First-principles data

Task: estimate the HSE result for C on O's site with added H near the interface of amorphous Al2O3 on amorphous InGaZnO4 (2.8 Å into the amorphous InGaZnO4 from interface 1) (remark: one site in one model; includes a wider rearrangement of the stack; an unsure charge correction; its depth differs with its charge; not checked against measurements).
Answer: detachment energy of hydrogen as a free atom, with the charge state staying at +4 1.66 eV

Q: What does harmonic transition-state theory on optB88-vdW//rev-vdW-DF2 give for the reaction Ir(C2H4)2(Cp)* + H* → Ir(C2H4)2* + CpH* on Ir(211) precovered with 5.5 H per nm² (A = 1.82 nm²) (remark: the same calculation in rev-vdW-DF2 missed its lab check on clean surfaces' barriers; an adsorbate's ring lies on the surface, and has nearly left its metal; an earlier saddle may be higher; may be too fast, as any rise to the separated fragments isn't counted)?
A: The log10 of the site-normalized forward rate constant in s⁻¹ at unit coverages, 200 °C is 6.1, the log10 of the site-normalized forward rate constant in s⁻¹ at unit coverages, 300 °C is 7.3 and the log10 of the site-normalized forward rate constant in s⁻¹ at unit coverages, 400 °C is 8.2.

Task: estimate the harmonic transition-state theory on RPBE//rev-vdW-DF2 result for cyclo[CH2CH2CH2CHCH]* → cyclo[CH2CH2CHCHCH]* + H* on the Si/Ti-terminated C54-TiSi2(131) surface (axes a < b < c).
Answer: log10(k_f/s⁻¹) at 200 °C 7.0, log10(k_f/s⁻¹) at 300 °C 8.1, log10(k_f/s⁻¹) at 400 °C 8.9, log10 of the reverse rate constant in s⁻¹ at 300 °C, per site at unit coverages 11.2 and log10 γ at 300 °C, γ = reaction probability per gas-surface collision -8.8

Q: What does RPBE//rev-vdW-DF2 give for the elementary step SiClF3* → SiF3* + Cl* on the Si-terminated (210) surface of HfSi (cell with b < c < a)?
A: The transition-state energy relative to the gas-phase reactant is 0.50 eV.

Q: What does HSE give for substitutional Ag on the Ge site (Ag(Ge)) in α-quartz GeO2?
A: The d_min(Ag–O), q = +3 is 1.92 Å, the off-centre displacement of the Ag atom at charge +3 is 1.88 Å, the d_min(Ag–O), q = +2 is 1.98 Å, the off-centre displacement of the Ag atom at charge +2 is 1.73 Å, the d_min(Ag–O), q = +1 is 2.00 Å and the off-centre displacement of the Ag atom at charge +1 is 1.60 Å.

Q: What does r2SCAN+rVV10//rev-vdW-DF2 give for SiH2Cl2 on Ni/Si-terminated NiSi(111) with 7.8 preadsorbed Ni atoms/nm² (A = 1.16 nm²) (remark: the same calculation in rev-vdW-DF2 missed its lab check on clean surfaces; a pose with a barely broken bond is lower; an adsorbed state may be short-lived; it may split as it lands; it binds differently on the clean surface)?
A: The change in adsorption energy relative to the clean surface (positive = weaker binding) is -1.80 eV.

Task: estimate the ωB97M-V//ωB97X-D3(BJ) result for the gas-phase reaction Ru(C2H5)Cp(CO)2 + SiCl(OSiH3)3 → Ru(C2H5)Cl(CO)2 + Si(OSiH3)3(cyclo[CHCHCHCHCH]) (second reactant: a molecular model of a chloride; surface modeled: silica).
Answer: transmission coefficient κ (Eckart tunneling, highest TS, 100 °C) 1, transmission coefficient κ (Eckart tunneling, highest TS, 200 °C) 1, transmission coefficient κ (Eckart tunneling, highest TS, 300 °C) 1 and transmission coefficient κ (Eckart tunneling, highest TS, 400 °C) 1

Q: What does HSE give for an interstitial Ir atom (Ir(i)) in GaN (charge 0, spin 1/2, about Cs symmetry, nucleus: N with 3 Ga at 1.88 to 2.02 Å and 1 Ir at 1.99 Å, 1.99 Å from the atom with the most spin, mean of 2 alike)?
A: The PAW-sphere p spin population of the atom is 0.124 electrons.

Q: What does rev-vdW-DF2 give for the band of the Ge-H stretch of GeH bonded to Ge and two Si (one mode per cell) at the reacting site after the step SiHCl3(g) → SiCl3* + H* (at the two atoms of one dimer (bare Ge and bare Ge)) on clean 2×1-reconstructed Si(001) surface (simulation cell of 2.4 nm²) (remark: the product may have lower forms)?
A: The avg. bond length (stretching bonds) is 1.554 Å.

Task: estimate the r2SCAN+rVV10 with HSE06 band edges result for substitutional Se on the Sb site (Se(Sb)) in Al2SbAs (P-4m2) (ordered compound, μ_i set to the pure elements) (remark: not checked against measurements).
Answer: formation energy for E_F in the middle of the band gap -1.07 eV and equilibrium charge state for a mid-gap Fermi level 1 e

Q: What does r2SCAN+rVV10 give for Ce-alloyed polar Pca2₁ Hf0.5Zr0.5O2 with Ce on 12.5% of cation sites ((001) film, biaxial strain ε = 0%, one Hf14Zr14Ce4O64 quasirandom cell, lowest-lying unconstrained +P to −P path found, 32 f.u.)?
A: The volume per cation site (TS) is 34.47 Å^3 and the calculated electronic band gap (at the transition state) is 2.52 eV.

Task: estimate the rev-vdW-DF2 result for the band of the Si-O stretch of OH bonded to Si (mixed with the bend of OH bonded to Si; motion of the slab's own bonds; 6 modes per cell) at the reacting site before the step O-H* + HfCp2Me2 → O-Hf(C5H5)2Me* + CH4 on hydroxylated α-cristobalite SiO2(101) (single silanols, 4.9 OH/nm²) (simulation cell of 1.6 nm²) (remark: such values missed their lab check in r2SCAN+rVV10).
Answer: intensity-weighted harmonic frequency ΣI_iω_i/ΣI_i 894 cm^-1